r2SCAN run on ordered Mg0.25Zn0.75Se (P-43m), Nb substituting for Zn, an ordered alloy finished: minimum Nb–Se interatomic distance in charge state 0 = 2.63 Å, Nb off-site displacement, q = 0 = 0.03 Å
HSE06 run on alpha-Bi2Se3, Nb substituting for Bi finished: minimum Nb–Se interatomic distance in charge state +2 = 2.51 Å, Nb off-site displacement, q = +2 = 0.11 Å, minimum Nb–Se interatomic distance in charge state +1 = 2.57 Å, Nb off-site displacement, q = +1 = 0.17 Å